Computed values

Calculations on Hf6Co8Be15 in R3m with r²SCAN yield a total magnetic moment per atom of 0.00 μB/atom.
Calculations on Ca2Nb2O7 in P21, monoclinic with an optimally tuned hybrid (PBE-based) yield a tuned short-range Hartree–Fock exchange fraction of 25.4 % and a spatial spread of the Wannier orbital on which the hybrid functional is tuned of 1.17 Å².